Computed values

compound, space group, system, functional, volume per atom [Å^3/atom]
In3GaSe4, "R3m, #160", +0.8% uniaxial strain along [11-20], HSE06+D3(BJ), 27